Simulation summary

an O vacancy with added F near the interface of amorphous SiO2 on amorphous InGaZnO4 (model 2), 3.4 Å into the amorphous InGaZnO4 from interface 2 by DFT-r2SCAN (remark: one site in one model; includes a wider rearrangement of the stack; a lower structure may be missing; not checked against measurements) => passivation reaction energy (negative if exothermic) exchanging atoms with F2 molecules (Fermi level at mid-gap of amorphous InGaZnO4) -4.38 eV, passivation reaction energy (negative if exothermic) from HF, releasing 1/2 H2 (Fermi level at mid-gap of amorphous InGaZnO4) -1.56 eV